With r2SCAN+rVV10, we obtain for C₁₂H₁₄Cl₂N₂O₈ (P1̄) an energy above the hull (EAH) of 636 meV/atom, an atomization energy per atom of 4.33 eV per atom and a density of 1.72 g/cm3.
With r2SCAN+U, we obtain for K₄Mn₃F₁₀ (I4/mmm) a conduction-band effective mass parallel to the ab plane of 0.54 m0 and a me* along c of 0.58 m0.